formula	space group	case	theory	result	measured
WTiSi3C5	P3m1, no. 156	uniaxially strained by -0.8% along [11-20]	DFT (r2SCAN)	minimum optical phonon frequency ω_min at the Γ point (imaginary modes negative) 73.34 cm-1	-
AlPS4	I-4	-	PET-OMAD-S (machine-learned potential)	minimum optical phonon frequency ω_min at the Γ point (imaginary modes negative) 95.58 cm-1	-
RuAgO3	Pmmm	-	DFT (PBEsol)	minimum optical phonon frequency ω_min at the Γ point (imaginary modes negative) 115.0 cm-1	-
Rh2ZnIn	P4/mmm	on the lattice of Rh2ZnAl	hybrid DFT (HSE06)	minimum optical phonon frequency ω_min at the Γ point (imaginary modes negative) 171.8 cm-1	-
palmierite-type Ba3P2O8	-	under +4.5% shear between [1-100] and [11-20]	DFT (PBEsol)	minimum optical phonon frequency ω_min at the Γ point (imaginary modes negative) 55.37 cm-1; mean clamped-ion dielectric constant 3.382; mean long-wavelength refractive index 1.839	unstrained Ba3P2O8 (R-3m): refractive index = 1.514 (at 589 nm, least principal value)
Fr5CuO2Te	P4/mmm	-3% biaxial strain in the (110) plane, other dimensions held	DFT (PBEsol)	minimum optical phonon frequency ω_min at the Γ point (imaginary modes negative) 22.44 cm-1	-
Cu4ZrS4	I-42m, no. 121	-	DFT (r2SCAN)	minimum optical phonon frequency ω_min at the Γ point (imaginary modes negative) 59.18 cm-1; mean clamped-ion dielectric constant 8.102; mean long-wavelength refractive index 2.846	-
TiRuPt	P63/mmc, no. 194	-	DFT (PBEsol)	minimum optical phonon frequency ω_min at the Γ point (imaginary modes negative) 77.88 cm-1; phonon-limited basal-plane resistivity at 300 K 40.67 μΩ cm; c-axis electron-phonon resistivity at 300 K 21.40 μΩ cm; λep 0.473; 300 K electron mean free path 4.900 nm	-
La3PS2	Immm	on the lattice of Y3PS2	hybrid DFT (HSE06)	minimum optical phonon frequency ω_min at the Γ point (imaginary modes negative) 94.29 cm-1	-
TaGe2	P6222	at 15 GPa	hybrid DFT (HSE06)	minimum optical phonon frequency ω_min at the Γ point (imaginary modes negative) 75.13 cm-1	-
BaZn2Al	R-3m, no. 166	-	hybrid DFT (HSE06)	minimum optical phonon frequency ω_min at the Γ point (imaginary modes negative) 74.66 cm-1	-
Heusler MnNi2Al	-	-	hybrid DFT (HSE06)	minimum optical phonon frequency ω_min at the Γ point (imaginary modes negative) 222.9 cm-1	-
OsPt5	Cmmm, no. 65	-	DFT (PBEsol)	minimum optical phonon frequency ω_min at the Γ point (imaginary modes negative) 98.92 cm-1	-
PtRhIn2	P4/mmm	-	hybrid DFT (HSE06)	minimum optical phonon frequency ω_min at the Γ point (imaginary modes negative) 90.72 cm-1	-
CaAl2Ge2O8	P-3	-	rigid-ion Morse (force field)	minimum optical phonon frequency ω_min at the Γ point (imaginary modes negative) 106.9 cm-1	-
CaHgI2	R-3m, no. 166	-	rev-vdW-DF2	minimum optical phonon frequency ω_min at the Γ point (imaginary modes negative) 17.40 cm-1	-
Pb2HgSe2Te	P-3m1, no. 164	-	PET-MAD-S 1.6 (machine-learned potential)	minimum optical phonon frequency ω_min at the Γ point (imaginary modes negative) 26.22 cm-1	-
tetragonal VIr	-	under +1.8% shear between [110] and [001]	DFT (r2SCAN)	minimum optical phonon frequency ω_min at the Γ point (imaginary modes negative) 172.5 cm-1	-
Mg2HfO4	Fd-3m, no. 227	under 12 GPa	DFT (PBEsol)	minimum optical phonon frequency ω_min at the Γ point (imaginary modes negative) 130.0 cm-1; average lattice thermal conductivity at 300 K 21.75 W/m·K; average κL at 300 K (isotopically pure) 22.18 W/m·K	-
NbWAl	I4mm, no. 107	-	DFT (PBEsol)	minimum optical phonon frequency ω_min at the Γ point (imaginary modes negative) 196.7 cm-1; phonon-limited basal-plane resistivity at 300 K 37.51 μΩ cm; c-axis electron-phonon resistivity at 300 K 28.86 μΩ cm; λep 0.386; 300 K electron mean free path 5.260 nm	-
RbMg4P2As	P4/mmm	-	DFT (r2SCAN)	minimum optical phonon frequency ω_min at the Γ point (imaginary modes negative) 34.68 cm-1	-
GePTe3	R-3	+3% biaxial strain in the (0001) plane, other dimensions held	vdW-DF3-opt2	minimum optical phonon frequency ω_min at the Γ point (imaginary modes negative) 46.21 cm-1	-
Na2AsPS4	P1, no. 1	under uniaxial strain of +2% in the [001] direction, other dimensions fixed	DFT (r2SCAN)	minimum optical phonon frequency ω_min at the Γ point (imaginary modes negative) 60.77 cm-1; mean clamped-ion dielectric constant 4.748; mean long-wavelength refractive index 2.179	-
ordered GaTe0.25S0.75	P3m1, no. 156	ε_biax = -2.25% in the (0001) plane	PET-MAD-S 1.6+D3(BJ) (machine-learned potential)	minimum optical phonon frequency ω_min at the Γ point (imaginary modes negative) 21.66 cm-1	-